Computed values

## Mg$_2$GeSiN$_4$ [I$\bar{4}$]
r2SCAN+D3(BJ)-ATM results
remark: doubtful
direction-averaged hole mass m$_h$ (harmonic mean): 1.404 m₀

## NbAlSr$_2$O$_6$ [P4/mmm]
DFT-r2SCAN results
remark: doubtful
direction-averaged hole mass m$_h$ (harmonic mean): 1.265 m₀